DFT results

crystal; space group; case; experiment; method; remark; result
Zn4SSe3; P-4m2; Cd substituting for Zn (next to 4 Se), 1 in 16; -; r2SCAN; -; "theoretical maximum bandgap in the neighbourhood of the Fermi energy 1.907 eV; theoretical highest occupied to lowest unoccupied eigenvalue gap 1.907 eV"
GdPdIn; No. 157; neutral Va(Pd) (9-fold site), calculated in a cell of 27 atoms; -; r2SCAN; -; "density of electronic states g(E) within roughly 0.4 eV on either side of the Fermi level 0.588 states/eV per atom; spin polarisation in the vicinity of the Fermi level -1.25 %; total magnetic moment per cell 67.62 Bohr magnetons; largest on-site spin moment 7.228 Bohr magnetons"
RhPt5; Cmmm; -; -; PBEsol; -; frequency of the lowest Γ-point optical mode (negative values denote imaginary frequencies) 106.7 1/cm
KLuW2O8; C2/c; Zr substituting for Lu, 1 in 4; -; r2SCAN; -; "lattice parameter along the a axis 10.62 Å; b 10.26 Å; c lattice constant 7.357 Å; average of the 6 shortest interatomic distances from the doping site 2.147 Å; atomic volume change ΔΩ/Ω0 -1.550 %"
AgCuAl4; P3m1; neutral Al-on-Cu antisite, 24-atom cell; -; r2SCAN; -; "avg. 1NN radial relaxation around the defect (+ outward, − inward) 0.028 Å; largest displacement magnitude among host-lattice atoms 0.061 Å"
RuPt2NiAl4; I4/mmm; neutral Ni-on-Ru antisite, 32-atom cell, from the pure elements; -; MACE-MPA-0 (machine-learned potential); -; E_form 0.7 eV
Mg3Ni5O8; No. 166; Pd(Ni) (site 1 of 3), substitution level 1/10; -; PBEsol+DMFT; not the ground state; "max. long-lived d moment (PM state) 1.899 Bohr magnetons; largest equal-time local magnetic moment of any d shell 1.924 Bohr magnetons"
MoGaO4; I41md; neutral Ga-on-Mo antisite, 36-atom cell; -; HSE06; -; "theoretical highest occupied to lowest unoccupied eigenvalue gap 1.427 eV; total magnetic moment per cell 3 Bohr magnetons; largest on-site spin moment 0.631 Bohr magnetons"
Cs6AgAu3I2; No. 5; -; -; r2SCAN; -; atomic volume 53 Å^3/atom
Au3In2Sb; No. 63; -; -; r2SCAN; -; "lattice parameter along the a axis 13.04 Å; b 7.476 Å; c lattice constant 5.605 Å; ρ 11.46 g/cc; mean distance to the closest neighbouring atom 2.813 Å; separation of the closest pair of atoms 2.802 Å"
CaY2As2; P4/mbm; -; -; optB88-vdW; -; density of electronic states g(E) within roughly 0.2 eV on either side of the Fermi level 0.282 states/eV per atom
Ga3N2P; No. 157; (10-10)-oriented surface, t_film = 15.3 Å; -; GAM; -; IP 5.5 eV
AuCuIn; I4/mmm; -; -; PET-MAD-S 1.6 (machine-learned potential); -; "shear modulus (VRH average) 26.71 GPa; VRH Young's modulus 73.38 GPa; elastic tensor component C11 114.8 GPa; elastic tensor component C12 82.43 GPa; elastic tensor component C13 82.52 GPa; elastic tensor component C33 155.1 GPa"
ScPdP; No. 189; (10-10)-oriented surface, t_film = 17.0 Å; -; r2SCAN; -; "mean distance to the closest neighbouring atom 2.528 Å; extent of the slab's atomic coordinates along the surface normal 15.79 Å; separation of the closest pair of atoms 2.441 Å"
Ru4Cu3O12; No. 204; -; -; PBEsol; -; Poisson's ratio (Voigt–Reuss–Hill average) 0.324
Au2AgZn; P4/mmm; neutral Au-on-Zn antisite, 32-atom cell, from the pure elements; -; SevenNet-0 (machine-learned potential); -; E_form 0.5 eV
BaNiRuGe2; No. 119; -; -; r2SCAN; -; "lattice parameter along the a axis 4.054 Å; c lattice constant 12.67 Å"
In5NAs3Sb; No. 160; (11-20)-oriented surface, t_film = 8.4 Å; -; PET-OMAD-S (machine-learned potential); -; surface energy γ 0.3 J/m2
Ga7P3Sb4; No. 8; neutral Va(P) (site 3 of 3), pure-element reservoirs, 42-atom supercell; -; PBEsol; doubtful; E_form 1.8 eV
ordered Hg0.5Zn0.5Se0.25Te0.75; No. 156; (11-20)-oriented surface, t_film = 8.7 Å; -; r2SCAN; -; electron affinity χ 4.1 eV
Sn4PbGe3Se2Te6; No. 6; -; -; r2SCAN; doubtful: it includes the strain energy of another functional's geometry; ΔH_mix relative to Sn2Ge2SeTe3 (R3m) and Sn2Pb2SeTe3 (R3m) 2.674 meV per atom
Cs2AgRhF6; Fm-3m; -; -; PBEsol; -; atomic volume 17 Å^3/atom
MgSbSe2I; No. 12; -; -; PBEsol; -; bulk modulus B 34 GPa
Ag2GeTe3; No. 9; (010)-oriented surface, t_film = 13.3 Å; bulk Ag2GeTe3 (phase not stated): band gap = 0.25 eV (electrical); HSE06; -; theoretical Eg 0.9 eV